Calculated properties

HSE run on Bi3InTe6 (Cmc21) finished: calculated direct band gap = 0.667 eV
LDA run on 1T-HfS2 (P-3m1), Re substituting for Hf, 1 in 9 finished: total magnetic moment per cell = 2.999 Bohr magnetons, largest local magnetic moment (spin contribution) = 1.802 Bohr magnetons
r²SCAN run on La8Sb5Te (I-4), V(Sb)^× (site 2 of 2), 28-atom cell, from the pure elements finished: E_f = 4.2 eV
r²SCAN run on N4Ti3Zr (I4/mmm), (100) surface, 4.3 Å film finished: work function φ = 2.4 eV